DFT results

formula; space group; theory; electron effective mass [electron masses]
AgSO₃F; C2/m, #12; LDA; 0.55